At the r2SCAN+rVV10 level, a Zr(0001) contact to single-layer α-In2Se3 (octahedral In down) (remark: the sheet didn't stay whole) shows an unrelaxed W_sep of 6.03 J m⁻², an interface distance d of 1.92 angstrom, a contact work function of 4.36 eV and a ΔE_vac on adding the sheet of 0.471 eV.

According to r2SCAN+rVV10, monolayer WSi2N4 on Mo(110) has an unrelaxed W_sep of 0.850 J m⁻², an interface distance d of 2.40 angstrom, a contact work function of 4.85 eV and a ΔE_vac on adding the sheet of -1.69 eV.

At the r2SCAN+rVV10 level, an Ir(111) contact to single-layer MoTe2 shows an unrelaxed W_sep of 1.45 J m⁻², an interface distance d of 2.51 angstrom, a contact work function of 5.63 eV and a ΔE_vac on adding the sheet of -1.24 eV.

At the r2SCAN+rVV10 level, a TiTe2 contact to single-layer ZrSe3 shows an unrelaxed W_sep of 0.273 J m⁻², an interface distance d of 3.59 angstrom, a contact work function of 5.02 eV and a ΔE_vac on adding the sheet of -0.0360 eV.